Computed values

We ran r2SCAN on r2SCAN+rVV10 geometries on reacted Cl2 (split into 2 × Cl (on Ti)) on bare TiN(100) surface (adsorbate coverage of 0.86 per nm²) (remark: other products may be lower) and found that its work function with the adsorbate is 4.31 eV. When reacted H2S (split into SH (on Si) and H (on Si)) on bare NiSi(010), in the setting Pnma, whose b is the shortest axis (coverage 0.89 per nm²) is calculated with r2SCAN on r2SCAN+rVV10 geometries (remark: the thin slab distorts; the surface is metastable, as it has a lower form; other products may be lower), the work function with the adsorbate is 4.74 eV. When reacted HfCp(NMe2)3 (split into C9H17HfN2 (on Mo and O) and C2H6N (on Mo)) on Mo(110)-(2×1)-O (θ = 1/2, 3-fold hollow sites) (adsorbate coverage of 0.89 per nm²) is calculated with r2SCAN on r2SCAN+rVV10 geometries (remark: other products may be lower), the work function with the adsorbate is 3.62 eV. When reacted Ni(CO)4 (split into C3NiO3 (on Al and Ni) and CO (on Ni)) on bare NiAl(110) surface (adsorbate coverage of 1.08 per nm²) is calculated with r2SCAN on r2SCAN+rVV10 geometries (remark: other products may be lower), the work function with the adsorbate is 5.28 eV. We ran r2SCAN on r2SCAN+rVV10 geometries on intact adsorbed SiH2(NEt2)2 on clean C54-TiSi2(001) slab (adsorbate coverage of 0.64 per nm²) (remark: the thin slab distorts; the surface is metastable, as it has a lower form; partly dissociated, with a bond stretched by over 18%) and found that its work function with the adsorbate is 3.40 eV. When intact adsorbed iPrOH on clean Si-Co-Si trilayer-terminated CoSi2(111) (adsorbate coverage of 0.91 per nm²) is calculated with r2SCAN on r2SCAN+rVV10 geometries, the work function with the adsorbate is 3.99 eV. We ran r2SCAN on r2SCAN+rVV10 geometries on intact adsorbed tricarbonyl(2,3-dimethylbutadiene)ruthenium on Ru(0001) (clean surface) (adsorbate coverage of 0.99 per nm²) (remark: at best metastable, as a reacted form is lower) and found that its work function with the adsorbate is 4.10 eV. When intact adsorbed 1,3-dimethylimidazol-2-ylidene on bare Cu(111) (coverage 1.14 per nm²) is calculated with r2SCAN on r2SCAN+rVV10 geometries, the work function with the adsorbate is 2.83 eV. When reacted B2H6 (split into B2H4 (on Ru) and 2 × H (on Ru)) on bare RuAl(110) (coverage 1.00 per nm²) is calculated with r2SCAN on r2SCAN+rVV10 geometries (remark: other products may be lower), the work function with the adsorbate is 4.80 eV. We ran r2SCAN on r2SCAN+rVV10 geometries on the adsorbed product of the step MoO2Cl2 → MoOCl2* + O* on bare Co(0001) (coverage 1.19 per nm²) (remark: the product may have lower forms) and found that its work function with the adsorbate is 5.20 eV. We ran r2SCAN on r2SCAN+rVV10 geometries on reacted N2O (split into N2 (on Rh) and O (on Rh)) on Rh(111) (clean surface) (adsorbate coverage of 1.01 per nm²) (remark: other products may be lower) and found that its work function with the adsorbate is 5.30 eV. When intact adsorbed AlMe3 on bare cubic TaN(100), distorted (coverage 0.65 per nm²) is calculated with r2SCAN on r2SCAN+rVV10 geometries (remark: the thin slab distorts; the surface is metastable, as it has a lower form), the work function with the adsorbate is 3.16 eV. We ran r2SCAN on r2SCAN+rVV10 geometries on intact adsorbed Si(OEt)4 on Ir(111) (clean surface) (adsorbate coverage of 0.98 per nm²) and found that its work function with the adsorbate is 4.20 eV.